Task: estimate the DFT-r2SCAN result for the TlZr4O2N3(0001) surface (R-3m).
Answer: E_surf 0.1 J/m²